Simulation summary

Within DFT-r2SCAN, Y2AsN (Pnma) is found to have a K0 of 75 GPa. Within r2SCAN+rVV10, a neutral missing Hg atom in intermetallic HgSnBi2 (Pmmn) (Hg-rich) is found to have a defect formation enthalpy ΔHf of 0.51 eV. As2 Cd1 Si1 (P-4m2) was studied in r2SCAN+rVV10, where its net spin moment equals 0.00 μB per atom. Within r2SCAN+rVV10, BiAsS3 (P21/c) is found to have an E_form of -0.27 eV atom⁻¹. Ga1 Ge2 Nb2 Si1 (Pmma) was studied in DFT-r2SCAN, where its net spin moment equals 0.00 μB per atom. Within r2SCAN+D4, As1 S2 Sb1 Se1 (P21/c) is found to have a ΔE vs. competing phases of 27 meV/atom. Within DFT-r2SCAN, Y5IrTe4 (C2/m) is found to have an atomic volume of 29.0 Å3/atom. Sc2Te3 (P2/m) was studied in r2SCAN+rVV10, where its E_form equals -1.41 eV atom⁻¹. the rubidium barium vanadium selenide RbBaVSe4 (Pnma) was studied in DFT-r2SCAN, where its net spin moment equals 0.00 μB per atom. Within DFT-r2SCAN, intermetallic Co5Ni2Pt5 (P4/mmm) is found to have an E_form of -0.10 eV atom⁻¹. Within DFT-r2SCAN, the ruthenium tantalum oxide Ru2Ta3O10 (P42/mnm) is found to have a crystal density of 8.86 g/cm^3, a cohesive energy of 6.72 eV atom⁻¹ and a Fermi-level density of states of 0.171 per eV per atom. the (0001) B2 N4 Nd1 Y1 surface (R32) was studied in DFT-r2SCAN, where its surface energy per unit area equals 1.47 J/m2. the (0001) intermetallic HoScRe3Os surface (P63mc) was studied in DFT-r2SCAN, where its surface energy per unit area equals 2.50 J/m2. ilmenite-type MgGeO3 (R-3) was studied in r2SCAN+rVV10, where its net spin moment equals 0.00 μB per atom. Within r2SCAN+rVV10, Ga2 Si1 Te1 (I-42d) is found to have a K0 of 59 GPa. As1 Co1 I2 Sc2 (P3m1) was studied in r2SCAN+rVV10, where its E_form equals -1.14 eV atom⁻¹. Within r2SCAN+rVV10, As5 In1 O9 (P-3) is found to have an atomic volume of 17.6 Å3/atom. Within DFT-r2SCAN, Au2GaAlO4 (P-3m1) is found to have a net spin moment of 0.00 μB per atom. Within r2SCAN+rVV10, the indium gallium arsenide In2GaAs3 (P3m1) is found to have a K0 of 63 GPa. Within DFT-r2SCAN, intermetallic NiPd3Au2Al3 (I4mm) is found to have a crystal density of 10.88 g/cm^3, a ΔE vs. competing phases of 23 meV/atom, a cohesive energy of 4.46 eV atom⁻¹ and a Fermi-level density of states of 0.35 per eV per atom. Ca1 O4 Si1 Zn1 (Pnma) was studied in DFT-HSE06, where its calculated VBM–CBM gap equals 5.14 eV. Within DFT-HSE06, In6As2Se5S (P1) is found to have a calculated direct band gap of 1.38 eV and a calculated band gap with SOC of 1.33 eV. Cs1 Rb1 Si1 Te3 (P-1) was studied in r2SCAN+rVV10, where its K0 equals 13 GPa. Within r2SCAN+rVV10, the nickel chromium thorium nitride Ni2CrTh4N7 (Immm) is found to have an E_form of -1.39 eV atom⁻¹.